Simulation summary

We ran r2SCAN+rVV10//rev-vdW-DF2 on the surface reaction CH2C(C)C(C)CHO(ads) + O(ads) → CH2C(C)C(C)CO(ads) + OH(ads) on Ru(0001) (remark: not checked against measurements) and found that its reaction energy relative to isolated adsorbed species, without coadsorbate interactions is 0.97 eV.